hexagonal In2BP3O12 (P6_3/m) / r²SCAN / formation energy from the elements -2.32 eV per atom
orthorhombic GaVO4 (Cmcm), antisite Ga on the vanadium sublattice / r2SCAN with HSE06 band edges / charge-state transition level (-/2-) referenced to the VBM 2.47 eV / charge-state transition level (-/2-) under the CBM 2.30 eV
monoclinic SrPd2Bi2 (P2_1/m), (100) facet, outermost layer Bi, subsurface SrPdBi / r2SCAN+rVV10 / γ_surf 0.76 J/m^2
orthorhombic BaGe2O5 (Cmce), (133) facet, outermost layer 2 O (out of Ba2O10), subsurface Ba2O8 (out of Ba2O10) and 4 Ge / r²SCAN / filled surface-state position with respect to the VB maximum 0.39 eV / isotropic surface stress f (tensile positive) 1.0 N/m
tetragonal La3CuN3 (P4/mmm), (001) facet, outermost layer LaN, subsurface LaN and Cu / r²SCAN / workfunction 1.40 eV
HfSe3 (P21/m), (10-1) surface, ending in Se over 2 Se, from the bulk band edges / r2SCAN+rVV10 / CBM depth below vacuum 4.81 eV
YCrO3 (Pnma) / r2SCAN+U / magnetic moment per atom 0.00 μB/atom
Bi3Ga5O12 (Ia-3d), N on O's site / r2SCAN with HSE06 band edges / number of unpaired electrons per defect of charge +1 0.00 / number of unpaired electrons per defect of charge 0 1 / number of unpaired electrons per defect of charge -1 0.00
monoclinic Ca2Sb2S5 (P2_1/c), Te on the Sb site, site 4e at 0.38 0.66 0.95, in the growth that favours it most / r2SCAN+rVV10 with HSE06 band edges (remark: further charges may be stable) / energy of defect formation with the Fermi level at the gap centre 0.73 eV
GaAs, defect pair of antisite As on the Ga sublattice and antisite As on the Ga sublattice / HSE06 / metastable charge-state transition level (2+/+) referenced to the VBM 0.73 eV / metastable charge-state transition level (2+/+) under the CBM 0.62 eV
cubic BaRu4Sb12 (Im-3), (211) facet, outermost layer Sb, subsurface BaRu2 / r²SCAN / workfunction 3.79 eV
DyCoIn5 (P4/mmm), (112) surface, ending in 2 In over DyCoIn / r²SCAN / isotropic surface stress f (tensile positive) 2.1 N/m
monoclinic HgAu2S2 (C2/m) / HSE06 / computed monolayer band gap 3.84 eV
Lu3Cu4Si4 (Immm), (100) surface, ending in Lu3Cu4Si4 over Lu3Cu4Si4 / r²SCAN / isotropic surface stress f (tensile positive) 1.6 N/m
PbSb2O6-type SrSb2O6 / r²SCAN / convex hull distance ΔE_hull 0.0 meV atom⁻¹ / cohesive energy per atom 4.74 eV per atom / density 5.42 g/cm^3 / formation energy with SOC -2.072 eV per atom
cubic HgCd3Te4 (P-43m), H interstitial defect / HSE06 / charge-state transition level (+/0) referenced to the VBM 1.12 eV / charge-state transition level (+/0) under the CBM 0.00 eV